First-principles data

With PBEsol on HSE06 geometries, we obtain for a Ga dangling bond (backed by three N) with added Cl (charge 0; 0.1 Å into the amorphous SiO2 from the interface at the Ga face (0001) of GaN; nearest its centre are Cl at 1.2 Å, Ga at 1.2 Å and N at 2.1 Å) in a stack of SiO2/GaN (polar faces) (remark: atoms' shifts narrowly missed their lab check; one small model of the interface) an initial-state Ga 2p binding energy shift due to the defect, for a single atom 1.2 Å from the defect centre of 1.06 eV, an initial-state N 1s binding energy shift due to the defect, for a single atom 2.1 Å from the defect centre of 0.31 eV, an initial-state Ga 2p binding energy shift due to the defect, for a single atom 2.4 Å from the defect centre of 0.07 eV, an initial-state N 1s binding energy shift due to the defect, for a single atom 2.4 Å from the defect centre of 0.20 eV, an initial-state Ga 2p binding energy shift due to the defect, for a single atom 2.8 Å from the defect centre of 0.11 eV and an initial-state O 1s binding energy shift due to the defect, for a single atom 2.9 Å from the defect centre of -1.20 eV.

Calculations on an As dangling bond (backed by one As, one Ga and one In) with S in place of the As (charge -2; 1.0 Å into the In0.5Ga0.5As from the interface; nearest its centre are S at 0.0 Å, Ga at 2.3 Å and In at 2.5 Å) in a stack of Al2O3 on arsenic-terminated (001) In0.5Ga0.5As with PBEsol on HSE06 geometries (remark: atoms' shifts narrowly missed their lab check; one small model of the interface; the alloy is an ordered stand-in; includes a wider rearrangement of the stack) yield an initial-state Ga 2p binding energy shift due to the defect, for a single atom 2.3 Å from the defect centre of -0.60 eV, an initial-state In 3d binding energy shift due to the defect, for a single atom 2.5 Å from the defect centre of -0.42 eV, an initial-state O 1s binding energy shift due to the defect, for a single atom 3.3 Å from the defect centre of -0.56 eV, an initial-state Al 2p binding energy shift due to the defect, for a single atom 3.5 Å from the defect centre of -0.36 eV, an initial-state O 1s binding energy shift due to the defect, for a single atom 3.7 Å from the defect centre of -0.47 eV and an initial-state As 3d binding energy shift due to the defect, for a single atom 3.8 Å from the defect centre of -0.45 eV.